Computed values

HSE06 hybrid DFT run on m-HfO2, N_i-Si_Hf, charge 0, spin 1/2, about C1 symmetry, nucleus: O with 1 N at 1.33 Å and 2 Hf at 2.14 to 2.15 Å, 1.33 Å from the atom with the most spin (remark: this charge is never the stable one) finished: ¹⁷O HFC principal value Aii (lowest in magnitude) = 17.6 MHz, ¹⁷O A-tensor eigenvalue of intermediate magnitude = 19.7 MHz, largest-magnitude principal value of the ¹⁷O hyperfine tensor = -78.7 MHz, core-polarisation term of the isotropic ¹⁷O HFCC = 25.0 MHz
HSE06 hybrid DFT run on low quartz (SiO2), point defect C_O, charge +1, spin 1/2, about C1 symmetry, nucleus: O with 2 Si at 1.61 Å, 2.84 Å from the atom with the most spin (remark: this charge is never the stable one) finished: ¹⁷O HFC principal value Aii (lowest in magnitude) = -5.67 MHz, ¹⁷O A-tensor eigenvalue of intermediate magnitude = -5.78 MHz, largest-magnitude principal value of the ¹⁷O hyperfine tensor = -17.1 MHz, core-polarisation term of the isotropic ¹⁷O HFCC = 2.78 MHz